DFT results

α-aluminium oxide, carbon–zirconium complex (C(O)–Zr(Al)), lowest-energy structure taken separately for each charge by DFT (r2SCAN) (remark: not checked against measurements) => relaxation volume for q = -1, E_F at the VBM 17.7 Å^3, charge-state -1 relaxation volume, Fermi level pinned to the conduction band edge 9.7 Å^3, gradient of formation energy against tensile biaxial strain, (001) plane, charge -1, p-type limit (E_F at VBM) -580 meV/%, strain derivative of the defect formation energy for uniaxial stress along [100] (tensile strain positive), charge state -1, E_F at the VBM, minimum over defect orientations -214 meV/%, maximum strain derivative of the defect formation energy over orientations, uniaxial tension along [100], charge state -1, Fermi level at the VBM -195 meV/%
beta-Ga2O3 (C2/m), Li on Ga's site next to Si on Ga's site, in its lowest form at each charge by DD-r2SCAN (remark: not checked against measurements) => relaxation volume for q = -1, E_F at the VBM -1.6 Å^3, charge-state -1 relaxation volume, Fermi level pinned to the conduction band edge -8.7 Å^3, gradient of formation energy against tensile biaxial strain, (001) plane, charge -1, p-type limit (E_F at VBM) 3 meV/%, strain derivative of the defect formation energy under uniaxial tension along [100], charge state -1, Fermi level at the VBM -6 meV/%
4H-silicon carbide, chlorine–phosphorus complex (Cl(C)–P(C)), lowest-energy structure taken separately for each charge by DD-r2SCAN (remark: not checked against measurements) => relaxation volume for q = -1, E_F at the VBM 27.1 Å^3, charge-state -1 relaxation volume, Fermi level pinned to the conduction band edge 26.6 Å^3, gradient of formation energy against tensile biaxial strain, (001) plane, charge -1, p-type limit (E_F at VBM) -693 meV/%, strain derivative of the defect formation energy for uniaxial stress along [100] (tensile strain positive), charge state -1, E_F at the VBM, minimum over defect orientations -293 meV/%, maximum strain derivative of the defect formation energy over orientations, uniaxial tension along [100], charge state -1, Fermi level at the VBM -244 meV/%
zinc-blende GaAs (F-43m), Se on As's site next to a vacancy of Ga, in its lowest form at each charge by DFT (r2SCAN) (remark: the spin is unsure) => relaxation volume of the defect with charge 0 -11.0 Å^3, rate of change of formation energy with (001) in-plane biaxial tensile strain at charge 0 57 meV/%, lowest slope of formation energy vs. tensile strain among defect orientations, uniaxial stress along [110], charge 0 3 meV/%, rate of change of the formation energy with uniaxial-stress tensile strain along [110], q = 0, highest value over orientations 53 meV/%